{"compound": "reaction Pt(MeCp)(CH3)3(g) + 9 NH3(g) → Pt(s) + 9 HCN(g) + 17 H2(g)", "method": "RPBE//rev-vdW-DF2", "remark": "this method missed its lab check, putting depositions too far uphill", "reaction energy without zero-point or thermal corrections [eV]": 18.07, "reaction Gibbs energy at 200 °C with all gaseous species at partial pressures of 1 bar [eV]": 4.44, "reaction Gibbs energy at 300 °C with all gaseous species at partial pressures of 1 bar [eV]": 2.39, "reaction Gibbs energy at 400 °C with all gaseous species at partial pressures of 1 bar [eV]": 0.29}
{"compound": "reaction 2 Ni(acac)2(g) + 13/2 [AlH(CH3)2]2(g) → Ni2Al3(s) + 4 Al(acac)(CH3)2(g) + 6 Al(CH3)3(g) + 13/2 H2(g)", "system": "acac: acetylacetonate", "method": "rev-vdW-DF2", "remark": "this method missed its lab check, putting depositions too far uphill", "reaction energy without zero-point or thermal corrections [eV]": -7.90, "reaction Gibbs energy at 200 °C with all gaseous species at partial pressures of 1 bar [eV]": -13.52, "reaction Gibbs energy at 300 °C with all gaseous species at partial pressures of 1 bar [eV]": -14.59, "reaction Gibbs energy at 400 °C with all gaseous species at partial pressures of 1 bar [eV]": -15.67}
{"compound": "reaction Ni(tmeda)Cl2(g) + 1/2 Si2H6(g) → Ni(s) + tmeda(g) + SiCl2(g) + 3/2 H2(g)", "system": "tmeda: tetramethylethylenediamine", "method": "optB88-vdW//rev-vdW-DF2", "remark": "this method missed its lab check, putting depositions too far uphill", "reaction energy without zero-point or thermal corrections [eV]": 0.52, "reaction Gibbs energy at 200 °C with all gaseous species at partial pressures of 1 bar [eV]": -1.13, "reaction Gibbs energy at 300 °C with all gaseous species at partial pressures of 1 bar [eV]": -1.43, "reaction Gibbs energy at 400 °C with all gaseous species at partial pressures of 1 bar [eV]": -1.73}
{"compound": "reaction Co(Me-amd)2(g) + 4 H2O2(g) → Co(s) + 4 CO2(g) + 4 HCN(g) + 11 H2(g)", "system": "Me-amd: N,N'-dimethylacetamidinate", "method": "r2SCAN+rVV10//rev-vdW-DF2", "remark": "this method missed its lab check, putting depositions too far uphill", "reaction energy without zero-point or thermal corrections [eV]": -2.72, "reaction Gibbs energy at 200 °C with all gaseous species at partial pressures of 1 bar [eV]": -13.58, "reaction Gibbs energy at 300 °C with all gaseous species at partial pressures of 1 bar [eV]": -15.33, "reaction Gibbs energy at 400 °C with all gaseous species at partial pressures of 1 bar [eV]": -17.10}
{"compound": "reaction Cu(hfac)(cod)(g) + 21/4 N2O(g) → Cu(s) + cod(g) + 5/4 CF4(g) + 7/2 CO2(g) + 1/4 CO(g) + 21/4 N2(g) + HF(g)", "system": "cod: 1,5-cyclooctadiene, hfac: hexafluoroacetylacetonate", "method": "RPBE//rev-vdW-DF2", "remark": "this method missed its lab check, putting depositions too far uphill", "reaction energy without zero-point or thermal corrections [eV]": -14.60, "reaction Gibbs energy at 200 °C with all gaseous species at partial pressures of 1 bar [eV]": -19.29, "reaction Gibbs energy at 300 °C with all gaseous species at partial pressures of 1 bar [eV]": -20.18, "reaction Gibbs energy at 400 °C with all gaseous species at partial pressures of 1 bar [eV]": -21.08}
{"compound": "the reaction W(CH3)6(g) + 3/4 (CH3)3CNH2(g) → W(s) + 3 CH3CH2CH3(g) + 3/4 NH3(g)", "method": "optB88-vdW//rev-vdW-DF2", "remark": "this method missed its lab check, putting depositions too far uphill", "reaction energy without zero-point or thermal corrections [eV]": -4.94, "reaction Gibbs energy at 200 °C with all gaseous species at partial pressures of 1 bar [eV]": -6.06, "reaction Gibbs energy at 300 °C with all gaseous species at partial pressures of 1 bar [eV]": -6.32, "reaction Gibbs energy at 400 °C with all gaseous species at partial pressures of 1 bar [eV]": -6.56}
{"compound": "the reaction Co(acac)2(g) + 4 SiH3Cl(g) → CoSi2(s) + 3/2 CH3CCC(CH3)O(g) + 2 SiCl2(g) + 5/2 CO(g) + 17/2 H2(g)", "system": "acac: acetylacetonate", "method": "RPBE//rev-vdW-DF2", "remark": "this method missed its lab check, putting depositions too far uphill", "reaction energy without zero-point or thermal corrections [eV]": 6.88, "reaction Gibbs energy at 200 °C with all gaseous species at partial pressures of 1 bar [eV]": -0.53, "reaction Gibbs energy at 300 °C with all gaseous species at partial pressures of 1 bar [eV]": -1.85, "reaction Gibbs energy at 400 °C with all gaseous species at partial pressures of 1 bar [eV]": -3.18}
{"compound": "reaction 1/2 [ScI3]2(g) + 4 SiCl4(g) + 7/2 H2(g) → ScSi(s) + 3 SiCl3I(g) + 7 HCl(g)", "method": "rev-vdW-DF2", "remark": "this method missed its lab check, putting depositions too far uphill", "reaction energy without zero-point or thermal corrections [eV]": 6.64, "reaction Gibbs energy at 200 °C with all gaseous species at partial pressures of 1 bar [eV]": 4.97, "reaction Gibbs energy at 300 °C with all gaseous species at partial pressures of 1 bar [eV]": 4.62, "reaction Gibbs energy at 400 °C with all gaseous species at partial pressures of 1 bar [eV]": 4.28}
{"compound": "reaction Ti(N(CH3)2)4(g) + 2 SiH3N(CH3)2(g) → TiSi2(s) + 4 HN(CH3)2(g) + 2 CH3NCH2(g) + 2 H2(g)", "method": "RPBE//rev-vdW-DF2", "remark": "this method missed its lab check, putting depositions too far uphill", "reaction energy without zero-point or thermal corrections [eV]": 1.85, "reaction Gibbs energy at 200 °C with all gaseous species at partial pressures of 1 bar [eV]": -1.37, "reaction Gibbs energy at 300 °C with all gaseous species at partial pressures of 1 bar [eV]": -2.02, "reaction Gibbs energy at 400 °C with all gaseous species at partial pressures of 1 bar [eV]": -2.66}
{"compound": "ZrF4(g) + 4 SiCl4(g) + 8 H2(g) → ZrSi2(s) + 2 SiF2(g) + 16 HCl(g)", "method": "r2SCAN+rVV10//rev-vdW-DF2", "remark": "this method missed its lab check, putting depositions too far uphill", "reaction energy without zero-point or thermal corrections [eV]": 15.76, "reaction Gibbs energy at 200 °C with all gaseous species at partial pressures of 1 bar [eV]": 11.68, "reaction Gibbs energy at 300 °C with all gaseous species at partial pressures of 1 bar [eV]": 10.84, "reaction Gibbs energy at 400 °C with all gaseous species at partial pressures of 1 bar [eV]": 10.01}
{"compound": "the reaction MoCl5(g) + 39/4 SiH2I2(g) → MoSi2(s) + 5/4 SiCl4(g) + 13/2 SiHI3(g) + 13/2 H2(g)", "method": "r2SCAN+rVV10//rev-vdW-DF2", "remark": "this method missed its lab check, putting depositions too far uphill", "reaction energy without zero-point or thermal corrections [eV]": -5.19, "reaction Gibbs energy at 200 °C with all gaseous species at partial pressures of 1 bar [eV]": -6.47, "reaction Gibbs energy at 300 °C with all gaseous species at partial pressures of 1 bar [eV]": -6.69, "reaction Gibbs energy at 400 °C with all gaseous species at partial pressures of 1 bar [eV]": -6.93}
{"compound": "reaction Al(CH3CH(CH2)CH3)3(g) + Ru(C6H6)(chd)(g) → RuAl(s) + 2 C6H6(g) + 3 CH3C(CH2)CH3(g) + 5/2 H2(g)", "system": "chd: 1,3-cyclohexadiene", "method": "rev-vdW-DF2", "remark": "this method missed its lab check, putting depositions too far uphill", "reaction energy without zero-point or thermal corrections [eV]": -0.22, "reaction Gibbs energy at 200 °C with all gaseous species at partial pressures of 1 bar [eV]": -4.61, "reaction Gibbs energy at 300 °C with all gaseous species at partial pressures of 1 bar [eV]": -5.39, "reaction Gibbs energy at 400 °C with all gaseous species at partial pressures of 1 bar [eV]": -6.17}
{"compound": "reaction Ru(acac)2(CO)2(g) + 3/2 HCHO(g) → Ru(s) + 3 C2H2(g) + 15/2 CO(g) + 11/2 H2(g)", "system": "acac: acetylacetonate", "method": "RPBE//rev-vdW-DF2", "remark": "this method missed its lab check, putting depositions too far uphill", "reaction energy without zero-point or thermal corrections [eV]": 13.98, "reaction Gibbs energy at 200 °C with all gaseous species at partial pressures of 1 bar [eV]": 2.82, "reaction Gibbs energy at 300 °C with all gaseous species at partial pressures of 1 bar [eV]": 0.86, "reaction Gibbs energy at 400 °C with all gaseous species at partial pressures of 1 bar [eV]": -1.09}
{"compound": "reaction Ti(N(CH3)2)3Cp(g) + SiH3CH3(g) → TiSi(s) + 3 CH3NCH2(g) + 5/2 C2H4(g) + CH4(g)", "method": "RPBE//rev-vdW-DF2", "remark": "this method missed its lab check, putting depositions too far uphill", "reaction energy without zero-point or thermal corrections [eV]": 2.38, "reaction Gibbs energy at 200 °C with all gaseous species at partial pressures of 1 bar [eV]": -1.13, "reaction Gibbs energy at 300 °C with all gaseous species at partial pressures of 1 bar [eV]": -1.83, "reaction Gibbs energy at 400 °C with all gaseous species at partial pressures of 1 bar [eV]": -2.51}
{"compound": "reaction Ir(C2H4)2(acac)(g) + 7 NH3(g) → Ir(s) + 7 HCN(g) + 2 CO(g) + 29/2 H2(g)", "system": "acac: acetylacetonate", "method": "rev-vdW-DF2", "remark": "this method missed its lab check, putting depositions too far uphill", "reaction energy without zero-point or thermal corrections [eV]": 17.46, "reaction Gibbs energy at 200 °C with all gaseous species at partial pressures of 1 bar [eV]": 4.17, "reaction Gibbs energy at 300 °C with all gaseous species at partial pressures of 1 bar [eV]": 2.11, "reaction Gibbs energy at 400 °C with all gaseous species at partial pressures of 1 bar [eV]": 0.01}
{"compound": "reaction 22 HfSi(s) + Hf(N(CH3)2)4(g) → 11 HfSi2(s) + 8 HfC(s) + 4 HfN(s) + 12 H2(g)", "method": "r2SCAN+rVV10//rev-vdW-DF2", "remark": "this method missed its lab check, putting depositions too far uphill", "reaction energy without zero-point or thermal corrections [eV]": -7.65, "reaction Gibbs energy at 200 °C with all gaseous species at partial pressures of 1 bar [eV]": -16.30, "reaction Gibbs energy at 300 °C with all gaseous species at partial pressures of 1 bar [eV]": -17.49, "reaction Gibbs energy at 400 °C with all gaseous species at partial pressures of 1 bar [eV]": -18.73}